First-principles data

At the dielectric-dependent range-separated hybrid r²SCAN level, Na substituting for W in free-standing monolayer 2H-WS2 shows a highest stable charge state of 1 e and a most negative thermodynamically stable charge of -2 e. According to r2SCAN meta-GGA, the bound F–vacancy pair, with the vacancy on the Ti site, in titanium monosilicide in Pnma (F coordination: 3 Ti + 3 Si) has a lowest of the three local vibrational mode energies of F (host atoms fixed) of 29 meV, a F LVM energy (middle of 3 modes, fixed host) of 31 meV and a highest vibrational mode energy ħω of F (host atoms fixed) of 37 meV. At the RPBE-D3//r²SCAN+rVV10 level, atomic O adsorbed on amorphous Si3N4 with 4.3 F and 4.3 NH per nm² (coverage of 0.86 × 10¹⁴ cm⁻²) (remark: not checked against measurements; one small patch, and a learned potential made the glass; the surface is metastable, as it has a lower form; a bond of the surface opens) shows an electronic adsorption energy ΔE_ads, exothermic negative of -5.23 eV and an adsorption energy relative to ½ O2 of -2.33 eV. According to PBE0-D3(BJ)//ωB97X-D3(BJ), the product complex of the gas-phase reaction Ru(cyclo[CHCHCHCHN])(EtCp) + SiH(NH2)3 → RuH(cyclo[CHCHCHCHN]) + Si(NH2)3(cyclo[C(CH2CH3)CHCHCHCH]) (singlet; second reactant: a molecular model of a hydride on nitride; surface modeled: silicon nitride) (remark: not checked against measurements) has an enthalpy relative to the separated reactants at 298 K of 85.3 kJ/mol. At the rev-vdW-DF2 with HSE06 band edges level, an interstitial Mn atom in polar orthorhombic zirconium oxide (using elemental reference phases for the atomic chemical potentials) (remark: a lower state may be missing; not checked against measurements) shows an energy of defect formation with the Fermi level at the gap centre of 2.33 eV and a defect charge state q (EF at midgap) of 2 e. At the detailed balance with unit sticking on rev-vdW-DF2 level, SiCl3CH3 adsorbed on Si-terminated HfSi(210) (axes b < c < a) (remark: this method missed its lab check on binding energies) shows a log10(k_des/s⁻¹) at 200 °C of 9.3, a log10(k_des/s⁻¹) at 300 °C of 10.5 and a log10(k_des/s⁻¹) at 400 °C of 11.2. According to LAK + Boltzmann transport with a constant mean free path, Pd3Be intermetallic in Cmcm (r²SCAN meta-GGA geometry, axes labelled b, c, a from longest to shortest) (remark: the same calculation in r2SCAN missed its lab check) has an ordinary Hall coefficient for B ∥ a and ωcτ ≪ 1 at 295 K (RH < 0 for electrons) of -1.91 ×10⁻¹⁰ m³/C, an ordinary RH at 295 K (H ∥ b, low-field limit, negative if electron-like) of -1.87 ×10⁻¹⁰ m³/C, a low-field ordinary Hall coefficient RH at 295 K for B ∥ c of -1.34 ×10⁻¹⁰ m³/C and an ordinary Hall effect (OHE) coefficient averaged over orientations at 295 K (weak field, negative for electrons) of -1.71 ×10⁻¹⁰ m³/C. At the transition-state theory on ωB97M-V//PBE0-D3(BJ) level, the gas-phase reaction ZrCl3(NEtMe) → ZrHCl3 + MeN=CHMe (remark: not checked against measurements; the saddle lies below the separated products) shows a log10[k∞(200 °C)/s⁻¹] of -5.8, a log10[k∞(300 °C)/s⁻¹] of -2.5 and a log10[k∞(400 °C)/s⁻¹] of -0.1. At the RPBE//rev-vdW-DF2 level, CO adsorbate on Ru/Si-terminated RuSi(110) in the CsCl structure (remark: the same calculation in rev-vdW-DF2 missed its lab check on binding energies) shows an adsorption free energy in the harmonic approximation at 200 °C and 10 Pa of -0.24 eV, an adsorption free energy in the harmonic approximation at 300 °C and 10 Pa of -0.01 eV and an adsorption free energy in the harmonic approximation at 400 °C and 10 Pa of 0.22 eV. According to RPBE-D3//r²SCAN+rVV10, atomic Cl on F/Si(100)-(2×1) with a single F bonded to every dimer atom (coverage of 0.85 × 10¹⁴ cm⁻²) (remark: not checked against measurements; a bond of the surface opens) has an electronic adsorption energy ΔE_ads, exothermic negative of -2.31 eV and an adsorption energy relative to ½ Cl2 of -1.02 eV. According to r2SCAN meta-GGA, an O atom (bonded to 3 Ga at 1.85 to 1.99 Å) (the lower in coupling of 2 such) in amorphous phase of In-Ga-Zn-O with 2:2:1 cation stoichiometry (no defects, quench #7) (remark: such values missed their lab check; a learned potential made the glass) has a ¹⁷O quadrupolar coupling constant C_Q of 4.27 MHz and an electric-field-gradient (EFG) asymmetry η of 0.36. According to r²SCAN+rVV10//rev-vdW-DF2, surface decomposition of HCO* to CO* + H* on the Si termination of CoSi2(111) (remark: the same calculation in rev-vdW-DF2 missed its lab check) has a transition-state energy relative to the adsorbed reactant of 1.12 eV.